Computed values

[PBEsol+D3(BJ)] CaHOBr [P6₃mc]: relative permittivity ε_r (electronic contribution, averaged over directions) = 3.283, n_avg (long-wavelength limit, mean over directions) = 1.812, refractive index difference n_e − n_o = -0.019
[r2SCAN meta-GGA] Ca₂YZn₃ [P4/mmm]: electron-phonon resistivity at 300 K = 27 μΩ-cm
[PET-MAD-S 1.6 (machine-learned potential)] HfV₃ [Fm3̄m]: formation energy from the elements = 0.2 eV/atom
[r2SCAN meta-GGA] FrCsAgInCl₆ [F4̄3m]: cell volume per atom = 29 Å^3/atom
[vdW-DF3-opt2] Pd₂PtSn [P4/mmm]: cell volume per atom = 16 Å^3/atom
[DFT (PBEsol)] NaSnP [R3m] (remark: doubtful): relative permittivity ε_r (electronic contribution, averaged over directions) = 10.81, n_avg (long-wavelength limit, mean over directions) = 3.288
[DD-RSH-CAM] berndtite (tin disulfide) [P3̄m1]: calculated minimum direct energy gap = 2.989 eV [observed: smallest direct gap 2.88 eV (CdI2 type (C6), direct transition, optical absorption)]
[PET-MAD-S 1.6 (machine-learned potential)] ordered In₀.₅Ga₀.₅Te₀.₅S₂.₅ [P1] (remark: without LO-TO splitting): highest phonon wavenumber at q = 0 (without LO–TO splitting) = 384 cm⁻¹
[DFT (PBEsol)] Hf4CN [Cmmm]: incompressibility = 196 GPa
[DFT-LDA] Cu2ZnGeTe2Se2 [P1]: cell volume per atom = 23 Å^3/atom
[HSE06 hybrid DFT] ordered W₀.₅Mo₀.₅PtAl₂ [Pmmm]: density of electronic states g(E) within roughly 0.2 eV on either side of the Fermi level = 0.391 states/eV per atom
[HSE06 hybrid DFT] Ga₄Al₄NAs₇ [R3m], on the lattice of In4Al4NAs7: calculated band gap = 0.0 eV
[r2SCAN meta-GGA] Si₂GeC [P4̄m2]: calculated density = 3.879 g/cm^3, average nearest-neighbor distance ⟨d_NN⟩ = 2.075 Å, average nearest-neighbor distance around C (CN = 4) = 2.000 Å, average nearest-neighbor distance around Ge (CN = 4) = 2.299 Å
[SevenNet-l3i5 (machine-learned potential)] SbGa2Al2N5 [R3m]: formation energy from the elements = -0.6 eV/atom
[DFT (PBEsol)] ordered Ga₀.₂₅Al₀.₇₅Sb₀.₂₅As₀.₇₅ [P3m1]: arithmetic mean of the Voigt and Reuss shear moduli = 33.99 GPa, aggregate Young's modulus Y (VRH) = 86.78 GPa, C11 = 112.8 GPa, C12 = 45.77 GPa, C13 = 32.21 GPa, C33 = 136.6 GPa
[DFT (PBEsol)] Cs₂Rb₂OI₂ [I4/mmm] (remark: doubtful): directionally averaged hole effective mass (harmonic mean) = 1.394 m_0